First-principles data

monoclinic hafnium oxide, Ta substituting for Hf (Ta_Hf), charge 0, spin 1/2, about C1 symmetry, nucleus: Hf with 7 O at 2.04 to 2.26 Å, 3.29 Å from the atom with the most spin / PBEsol on HSE06 geometries (remark: hardly checked against measurements for such a metal; the isotropic part lacks core polarization) / A_iso(¹⁷⁷Hf) 4.99 MHz / ¹⁷⁷Hf anisotropic hyperfine parameter b (A∥ = a + 2b) 0.23 MHz